a-InGaZnO4 at a low density of 5.24 g/cm³, O atom (bonded to 1 In, 1 Ga and 1 Zn; 3.28 Å from the defect) at interstitial H (charge -1; as H on metal; nearest metals In at 1.8 Å, Zn at 2.7 Å, Zn at 2.7 Å, Ga at 2.9 Å and Ga at 3.3 Å) / r²SCAN (remark: such values missed their lab check; a learned potential made the glass; usually not the lowest form at this charge) / ¹⁷O quadrupolar coupling constant C_Q: 5.07 MHz / electric field gradient asymmetry parameter: 0.40
a-InZnO (In:Zn = 1:3), O atom (bonded to 1 In and 3 Zn at 1.95 to 2.22 Å), undefected host, quenched structure no. 2 / HSE06 on r2SCAN geometries (remark: such values missed their lab check; a learned potential made the glass) / ¹⁷O quadrupolar coupling constant C_Q: 1.62 MHz
non-crystalline In–Ga–Zn oxide with [In]:[Ga]:[Zn] = 1:3:2, O atom (bonded to 1 In, 2 Ga and 1 Zn at 1.92 to 2.10 Å), undefected host, quenched structure no. 1 / HSE06 on r2SCAN geometries (remark: such values missed their lab check; a learned potential made the glass) / ¹⁷O quadrupolar coupling constant C_Q: 2.64 MHz
a-GaZnO (Ga:Zn = 2:1), O atom (bonded to 2 Ga and 2 Zn at 1.87 to 2.09 Å), undefected host, quenched structure no. 2 / LAK on r2SCAN geometries (remark: such values missed their lab check; a learned potential made the glass) / ¹⁷O quadrupolar coupling constant C_Q: 3.37 MHz
non-crystalline In–Ga–Zn oxide with [In]:[Ga]:[Zn] = 2:1:2, O atom (bonded to 1 In and 2 Ga at 1.81 to 2.08 Å), undefected host, quenched structure no. 3 / r2SCAN with semicore states (remark: such values missed their lab check; a learned potential made the glass) / ¹⁷O quadrupolar coupling constant C_Q: 5.22 MHz
amorphous In-Ga-Zn oxide (In:Ga:Zn = 3:1:2), O atom (bonded to 2 In and 1 Zn; 2.10 Å from the defect) at interstitial H (charge +1; as a hydroxyl; nearest metals Zn at 2.2 Å, Ga at 2.5 Å, In at 2.6 Å, In at 2.9 Å and In at 2.9 Å) / HSE06 on r2SCAN geometries (remark: such values missed their lab check; a learned potential made the glass) / ¹⁷O quadrupolar coupling constant C_Q: 4.07 MHz
a-InGaO (In:Ga = 3:1), O atom (bonded to 4 In; 3.91 Å from the defect) at interstitial H (charge +1; as a hydroxyl; nearest metals In at 2.4 Å, Ga at 2.6 Å, In at 2.7 Å, In at 2.9 Å and Ga at 3.2 Å) / LAK on r2SCAN geometries (remark: such values missed their lab check; a learned potential made the glass) / ¹⁷O quadrupolar coupling constant C_Q: 2.08 MHz
non-crystalline In–Ga–Zn oxide with [In]:[Ga]:[Zn] = 1:3:6, O atom (bonded to 1 Ga and 3 Zn at 1.86 to 2.23 Å), undefected host, quenched structure no. 1 / r²SCAN (remark: such values missed their lab check; a learned potential made the glass) / ¹⁷O quadrupolar coupling constant C_Q: -3.15 MHz / electric field gradient asymmetry parameter: 0.88
non-crystalline In–Ga–Zn oxide with [In]:[Ga]:[Zn] = 2:1:1, O atom (bonded to 1 In, 1 Ga and 2 Zn; 3.03 Å from the defect) at an O vacancy holding one H (charge -1; as H on metal; the missing O was bonded to 3 In and 1 Zn; nearest metals Zn at 1.8 Å, In at 2.2 Å, In at 2.7 Å, In at 2.8 Å and In at 3.4 Å) / LAK on r2SCAN geometries (remark: such values missed their lab check; a learned potential made the glass; it may ionize in a larger cell; metals trap two of the electrons, and in HSE06 such forms are almost never as stable as charge +1) / ¹⁷O quadrupolar coupling constant C_Q: 2.37 MHz
non-crystalline In–Ga–Zn oxide with [In]:[Ga]:[Zn] = 3:1:1, O atom (bonded to 3 In and 1 Zn; 2.86 Å from the defect) at an O vacancy (charge +2; the missing O was bonded to 3 In and 1 Ga; nearest metals Ga at 2.1 Å, In at 2.5 Å, In at 2.5 Å, In at 2.7 Å and In at 3.3 Å) / HSE06 on r2SCAN geometries (remark: such values missed their lab check; a learned potential made the glass) / ¹⁷O quadrupolar coupling constant C_Q: 2.21 MHz
a-GaZnO (Ga:Zn = 1:1), O atom (bonded to 3 Ga at 1.85 to 2.01 Å), undefected host, quenched structure no. 2 / r2SCAN with semicore states (remark: such values missed their lab check; a learned potential made the glass) / ¹⁷O quadrupolar coupling constant C_Q: 6.08 MHz
amorphous In-Zn oxide (In:Zn = 1:1), O atom (bonded to 4 In at 2.06 to 2.28 Å), defect-free, quenched sample 2 / LAK on r2SCAN geometries (remark: such values missed their lab check; a learned potential made the glass) / ¹⁷O quadrupolar coupling constant C_Q: 1.41 MHz
amorphous Ga2O3, O atom (bonded to 3 Ga; 3.60 Å from the defect) at interstitial H (charge +1; as a hydroxyl; nearest metals Ga at 2.5 Å, Ga at 2.6 Å, Ga at 2.9 Å, Ga at 3.0 Å and Ga at 3.3 Å) / r²SCAN (remark: such values missed their lab check; a learned potential made the glass) / ¹⁷O quadrupolar coupling constant C_Q: 4.83 MHz / electric field gradient asymmetry parameter: 0.41
non-crystalline In–Ga–Zn oxide with [In]:[Ga]:[Zn] = 5:1:3, O atom (bonded to 2 In and 2 Zn; 3.95 Å from the defect) at interstitial H (charge -1; as a hydroxyl; nearest metals Ga at 2.4 Å, Ga at 2.5 Å, In at 2.6 Å, Zn at 3.0 Å and In at 3.1 Å) / LAK on r2SCAN geometries (remark: such values missed their lab check; a learned potential made the glass; it may ionize in a larger cell; metals trap two of the electrons, and in HSE06 such forms are almost never as stable as charge +1; includes a lasting rearrangement of the glass) / ¹⁷O quadrupolar coupling constant C_Q: -2.34 MHz
non-crystalline In–Ga–Zn oxide with [In]:[Ga]:[Zn] = 1:4:1, O atom (bonded to 2 In, 1 Ga and 1 Zn; 3.63 Å from the defect) at an O vacancy (charge +2; the missing O was bonded to 2 In and 1 Ga; nearest metals Ga at 2.2 Å, In at 2.5 Å, In at 2.6 Å, Ga at 3.1 Å and In at 3.4 Å) / HSE06 on r2SCAN geometries (remark: such values missed their lab check; a learned potential made the glass) / ¹⁷O quadrupolar coupling constant C_Q: -3.48 MHz
non-crystalline In–Ga–Zn oxide with [In]:[Ga]:[Zn] = 10:1:1, O atom (bonded to 3 In and 1 Ga at 1.89 to 2.22 Å), undefected host, quenched structure no. 1 / HSE06 on r2SCAN geometries (remark: such values missed their lab check; a learned potential made the glass) / ¹⁷O quadrupolar coupling constant C_Q: -1.82 MHz